Simulation summary

## hafnium triselenide, 2D sheet
WC results
lowest optical-branch frequency at the BZ center (negative for an imaginary mode): 39.48 cm⁻¹

## AgTaP2 (R-3m)
PET-OMAD-S (machine-learned potential) results
lowest optical-branch frequency at the BZ center (negative for an imaginary mode): 34.67 cm⁻¹

## ordered Sn₀.₅Si₀.₅C (R3m, No. 160), cell parameters taken from PbSiC₂
PET-OMat-S (machine-learned potential) results
lowest optical-branch frequency at the BZ center (negative for an imaginary mode): 175.0 cm⁻¹

## PbGe7 (Amm2)
r²SCAN results
lowest optical-branch frequency at the BZ center (negative for an imaginary mode): 28.90 cm⁻¹

## L12 MnPt₃, P = 6 GPa
r²SCAN results
lowest optical-branch frequency at the BZ center (negative for an imaginary mode): 126.3 cm⁻¹

## BAl2PAs2 (Imm2)
GGA-PBE results
lowest optical-branch frequency at the BZ center (negative for an imaginary mode): 89.40 cm⁻¹

## HfMoSi₂C₄ (P3m1, No. 156)
PET-OMat-S (machine-learned potential) results
lowest optical-branch frequency at the BZ center (negative for an imaginary mode): 54.29 cm⁻¹

## LiCu₄PAs₂ (P4/mmm, No. 123)
PET-MAD-S 1.6 (machine-learned potential) results
lowest optical-branch frequency at the BZ center (negative for an imaginary mode): -93.17 cm⁻¹